First-principles data

| Formula | Case | Theory | Remark | Result |
|---|---|---|---|---|
| suspended 6-cation-layer-thick TiO2 membrane cut parallel to the (101) plane of anatase (I41/amd) | 2×1 cell, bare, 2 Dy and 1 V_O per 39 Å² cell with Dy substituted for Ti, dopants in the middle layers | r2SCAN on r2SCAN+rVV10 geometries | not checked against measurements | solution energy (taking up bixbyite Dy2O3 and giving off rutile TiO2) 1.010 eV per Dy; abs. change in face-to-face E_vac offset (doped vs. undoped) 0.18 eV |
| slab model of the monoclinic HfO2 (001) surface (P21/c, free-standing, 6 cation layers) | 2×1 cell, bare, 2 Dy and 1 V_O per 53 Å² cell with Dy substituted for Hf, dopants in the middle layers | PBEsol on r2SCAN+rVV10 geometries | not checked against measurements | doping energy per Dy atom, bixbyite Dy2O3 source and m-HfO2 sink 0.771 eV per Dy; abs. change in face-to-face E_vac offset (doped vs. undoped) 0.43 eV |
| slab model of the monoclinic Hf0.5Zr0.5O2 (001) surface (P21/c, free-standing, 6 cation layers) | Hf and Zr in alternate planes, 2×1 cell, bare, doped with 2 Dy for Hf and 1 O vacancy per 53 Å² cell, dopants in the outermost cation layer at the face with the lower vacuum level before doping | r2SCAN on r2SCAN+rVV10 geometries | not checked against measurements | doping energy per Dy atom, bixbyite Dy2O3 source and m-HfO2 sink -0.127 eV per Dy; change in vacuum level difference upon doping (initially higher-E_vac face minus initially lower-E_vac face) 0.66 eV |